[WC] full-Heusler AlMn2Ti, (110) face, 10.4 Å film (remark: doubtful: it includes the strain energy of another functional's geometry): surface energy = 2.57 J/m2
[HSE12s] Ni4CoFe5 [P4/mmm], (110) face, 5.2 Å film (remark: doubtful): spin polarisation near the Fermi level = 27.89 %
[HSE06 hybrid DFT] TaSiP [P4/nmm], (100) face, 5.1 Å film: density of states within about 0.2 eV of the Fermi level = 0.573 states/eV per atom
[rVV10] Bi2In2Sb2Te9 [C2/m]: volume = 34.3 Å³/atom
[r2SCAN meta-GGA] SnInNi2 [Pmm2], neutral tin vacancy defect (site 3 of 3), 24-atom cell: density of states within about 0.4 eV of the Fermi level = 0.531 states/eV per atom
[PET-OMat-S (machine-learned potential)] C15 Co2Nb, arsenic incorporated on the cobalt sublattice, 1 in 16: substitution energy = -0.87 eV
[r2SCAN meta-GGA] Ir2TaZr [P4/mmm]: density of states within about 0.2 eV of the Fermi level = 0.730 states/eV per atom, mean Fermi velocity = 4.079 10⁵ m/s
[TM] Ti4HfC2N3 [C2/m], (001) face, 19.3 Å film (remark: doubtful: it includes the strain energy of another functional's geometry): surface energy = 2.79 J/m2
[r2SCAN+D3(BJ)-ATM] AlIn3Sc2N6 [Pmm2], phosphorus incorporated on the nitrogen sublattice (site 4 of 6), 1 in 12: substitution energy = 2.93 eV
[GGA-PBEsol] Cu9Ni3Y [P-1], platinum incorporated on the copper sublattice (next to 10 Cu, 3 Ni and 1 Y), 1 in 18: density of states within about 0.4 eV of the Fermi level = 0.540 states/eV per atom
[AM05] Zr5N5O2 [C2/m]: density of states within about 0.4 eV of the Fermi level = 0.129 states/eV per atom
[HSE06 hybrid DFT] Cs3K2AuAs2 [R-3m], (11-20) surface, 11.9 Å film: calculated smallest direct gap = 0.734 eV